crystal, system, method, remark, ⁷¹Ga NMR quadrupolar coupling parameter C_Q [MHz], η (EFG)
amorphous Ga-Zn oxide (Ga:Zn = 5:1), "Ga atom (bonded to 4 O; to 5 O without the defect; 1.93 Å from the defect) at an O vacancy (charge +2; the missing O was bonded to 3 Ga; nearest metals Ga at 1.8 Å, Ga at 1.9 Å, Ga at 2.6 Å, Ga at 3.2 Å and Ga at 3.3 Å)", DFT-r2SCAN, such values missed their lab check; a learned potential made the glass; includes a lasting rearrangement of the glass, 17.4, 0.81